Compound; Symmetry; Functional; Result
Y2NO; R-3m, no. 166; GGA-PBEsol; "elastic constant C13 101.4 GPa; elastic constant C33 284.7 GPa; elastic constant C44 122.1 GPa; Poisson's ratio (Hill average) 0.224; longitudinal speed of sound in a polycrystal 7.141 km/s; transverse speed of sound in a polycrystal 4.258 km/s"
AgIn4AlTe8; P-42m, no. 111; DFT-LDA; "elastic constant C13 29.37 GPa; elastic constant C33 48.13 GPa; elastic constant C44 21.54 GPa; Poisson's ratio (Hill average) 0.305"